First-principles data

Calculations on an In atom (bonded to 5 O; 3.20 Å from the defect) at interstitial H (charge -1; as H on metal; nearest metals In at 1.7 Å, Ga at 2.4 Å, In at 2.6 Å, In at 3.1 Å and In at 3.2 Å) in InGaZnO4 in the amorphous phase with r2SCAN meta-GGA (remark: not checked against measurements; a learned potential made the glass; usually not the lowest form at this charge; without the cell's charged background, about 0.2 eV higher per unit of positive charge; with the core hole its sign may differ) yield an initial-state In 1s binding-energy shift (relative to its element's mean in the defect-free film) of -0.01 eV and an initial-state In 1s binding-energy shift (relative to the same atom without the defect) of -0.04 eV.